DFT results

With r²SCAN+rVV10, we obtain for the (001) surface of UTe4Br5 (P-1) (ending in Br over Te) an azimuthally averaged tensile surface stress of 0.1 N/m.
With DFT (r2SCAN), we obtain for the (110) surface of GeV4Se8 (I-4m2) (ending in 2 Se over 2 Se and 2 V) a vertical relaxation of surface selenium (negative towards the centre of the slab) of 0.06 Å.
With r²SCAN+rVV10 with HSE06 band edges, we obtain for substitutional Nd on the Cd site in Zn3CdSe4 (P-4m2) (in the growth limit that most favours this defect) a formation energy with the Fermi level at midgap of 1.24 eV.
Calculations on a S-site vacancy in α-yttrium sulfofluoride (P4/nmm) (in the growth limit that most favours this defect) with r²SCAN with HSE06 band edges (remark: further charges may be stable) yield a formation energy with the Fermi level at midgap of -0.75 eV.